According to r²SCAN+D3(BJ), ordered BiSbS1.5Te0.5Se [Pm] has a density of 6.298 g/cm³, a mean distance to the nearest neighbour of 2.811 Å, a lattice constant a of 7.018 Å, a lattice constant b of 4.058 Å, a lattice constant c of 19.49 Å and a β of the conventional cell of 97.74 °. According to DFT-PBEsol, Au substituting for Mg in MgLa6Al [P4/mmm] (1 in 4) has a density of states within about 0.4 eV of the Fermi level of 1.262 states/eV per atom.